Computed values

crystal & space group & case & method & remark & nH(295 K) from the magnitude of the mean Hall coefficient [×10²² cm⁻³] & μH(295 K) per nm of mean free path [cm2/V·s] \\
\hline
H4HfV2 & I4_1/a, No. 88 & r2SCAN structure & HSE06 + Boltzmann transport with a constant mean free path & the same calculation in r2SCAN missed its lab check & 7.47 & 0.562 \\